DFT results

MgLaScO4 (I4mm); mBJ; conduction-band effective mass 1.12 mₑ
hydrogen (H) (Cmmm), +2.25% shear strain between [010] and [100]; GW (G0W0 from LDA); calculated energy gap 14.1 eV; vs measured: H2 (solid, P63/mmc): optical gap 10.9 eV (electronic excitation threshold at zero pressure)
AlB4N3As2 (Cm), at 3 GPa; GFN1-xTB (tight binding) (remark: doubtful: it relaxed to a cell whose proportions differ from the given one's by over 8%); calculated Eg^dir 1.224 eV
TbTe2 (P4/nmm), +2.25% biaxial strain in the (001) plane, other dimensions held; SevenNet-0 (machine-learned potential); strain energy 11.39 meV per atom; mean in-plane stress (negative in compression) 2.680 GPa